rev-vdW-DF2 run on Pt1 Sn2 Te8 Ti1 in Cm finished: DOS within ~0.4 eV of E_F = 0.506 states/eV per atom